Computed values

crystal  symmetry  method  calculated band gap [eV]
monoclinic Pb2H4O2SSe  No. 7  DFT-r2SCAN  1.24